Calculated properties

Within r2SCAN meta-GGA, orthorhombic CaSr₂BaSe₄ in Cmmm (+0.75% biaxial strain in the (010) plane) is found to have a volume of 31.4 Å³/atom.
rhombohedral PbCrS₂ in R-3m was studied in HSE06 hybrid DFT, where its volume equals 22.0 Å³/atom.
orthorhombic Zn₂BeSSe₂ in Imm2 was studied in DFT (PBEsol), where its volume equals 19.4 Å³/atom.
orthorhombic PbSnMo in Ima2 was studied in DFT (PBEsol), where its volume equals 21.2 Å³/atom.